First-principles data

With PBEsol, we obtain for Co2IrZn (space group P4/mmm, #123) a magnetization M of 0.92 μ_B/atom.
Calculations on CrWF6 (space group R-3, #148) with PBEsol yield a magnetization M of 0.01 μ_B/atom.
With r2SCAN+rVV10, we obtain for L12 PtNi3 (space group Pm-3m) a magnetization M of 0.71 μ_B/atom. Experimentally, PtNi3 (Pm-3m) has a saturation moment per atom of 0.415 μB (Cu3Au type, 0 K, ordered state).
With M06-SX, we obtain for BaMn2NAs (space group I4mm) a magnetization M of 1.55 μ_B/atom.
With HSE06, we obtain for NaCrTiS4 (space group Cm, #8) (at a pressure of 10 GPa) a magnetization M of 0.43 μ_B/atom.
Calculations on TiIrCoAl (space group F-43m, #216) with optB86b-vdW+SOC yield a magnetization M of 0.25 μ_B/atom.
Calculations on TiPdNiGa (space group F-43m, #216) (in the unit cell of TiPdNiAl) with BLYP yield a magnetization M of 0.00 μ_B/atom.
Calculations on VZrPtS6 (space group P3m1, #156) (in the unit cell of HfZrPtS6) with HSE06+D3(BJ) yield a magnetization M of 0.11 μ_B/atom.
With r2SCAN, we obtain for V3CrSe8 (space group P-3m1) a magnetization M of 0.46 μ_B/atom.
Calculations on Mn2GaBi3 (space group P-4m2, #115) with r2SCAN yield a magnetization M of 1.23 μ_B/atom.
Calculations on Fe3Ni5 (space group P2/m, #10) with PBEsol yield a magnetization M of 1.36 μ_B/atom.
With r2SCAN+rVV10, we obtain for CdFeSn (space group P4/nmm, #129) a magnetization M of 0.00 μ_B/atom.
With WC, we obtain for ScPdCoIn (space group F-43m) a magnetization M of 0.22 μ_B/atom.
Calculations on CuPtF6 (space group R-3, #148) with HSE06 yield a magnetization M of 0.12 μ_B/atom.
With LDA+SOC, we obtain for LaCr2Ge2C (space group P4/mmm, #123) a magnetization M of 0.31 μ_B/atom.
Calculations on AgMnInTe3 (space group P1, #1) ((100) biaxial strain, ε = -3%) with r2SCANh yield a magnetization M of 0.00 μ_B/atom.
Calculations on NbCo5 (space group P-62m, #189) with optB88-vdW yield a magnetization M of 0.65 μ_B/atom.
With LDA (VWN), we obtain for antiperovskite Er3InN a magnetization M of 1.57 μ_B/atom.
Calculations on La6IrO12 (space group R-3, #148) with mBEEF yield a magnetization M of 0.16 μ_B/atom.
With HSE06, we obtain for MnPtBr6 (space group R-3, #148) (remark: not the ground state) a magnetization M of 0.62 μ_B/atom.
With r2SCAN, we obtain for Ni3IrCo4 (space group C222) a magnetization M of 1.31 μ_B/atom.
With PBEsol, we obtain for CoV (space group Pm-3m) a magnetization M of 0.91 μ_B/atom.
Calculations on Mg2Mn2S3Te (space group Pm) with HSE06 yield a magnetization M of 0.00 μ_B/atom.
Calculations on CoPdNi4 (space group P2/m, #10) with rMS-RPBEl yield a magnetization M of 0.87 μ_B/atom.
With r2SCAN, we obtain for AlB2-type manganese diboride (uniaxial [1-100] strain of +0.75%) a magnetization M of 0.00 μ_B/atom. In experiments on unstrained MnB2 (P6/mmm), the saturation moment per atom is 0.19 μB (per Mn atom, corrected for Mn3B4 impurity).
Calculations on Mn3Si (space group Pm-3n) (on the lattice of Mo3Si) with r2SCAN yield a magnetization M of 2.75 μ_B/atom.
With r2SCAN+rVV10, we obtain for MnZn3Te4 (space group P-42m, #111) a magnetization M of 0.00 μ_B/atom.
Calculations on Mn4Co4BiSb3 (space group P-43m) (on the lattice of Mn4Rh4BiSb3) with TM (remark: doubtful) yield a magnetization M of 1.03 μ_B/atom.
Calculations on Ba2ScRuO6 (space group Fm-3m) with HSE06 (remark: not the ground state) yield a magnetization M of 0.30 μ_B/atom.
Calculations on NiAl2S4 (space group C2/m, #12) (in the unit cell of NiGa2S4) with HSE12 yield a magnetization M of 0.00 μ_B/atom.
Calculations on VCrIr3Fe3 (space group P-6m2, #187) with PBEsol+SOC (remark: doubtful) yield a magnetization M of 0.47 μ_B/atom.
Calculations on Mn2ZnGaGe2 (space group Cmcm, #63) with vdW-DF-cx yield a magnetization M of 0.66 μ_B/atom.